r2SCAN+rVV10 run on hydroxylated m-ZrO2(001) at a bridging OH coverage of 7.5 nm⁻², surface Zr atom (bonded to 6 O, and to N of the adsorbate; 1.0 Å below the adsorbate-free surface's top heavy atom) beside the adsorbed product of the step O-H* + Zr(NMe2)4 → O-Zr(NMe2)3* + HNMe2, areal coverage of 0.93 per square nanometer (remark: the product may have lower forms) finished: shortest Zr–O bond length = 2.03 Å, Zr-O bond length (max) = 2.37 Å, Zr–N bond length to the adsorbate = 2.52 Å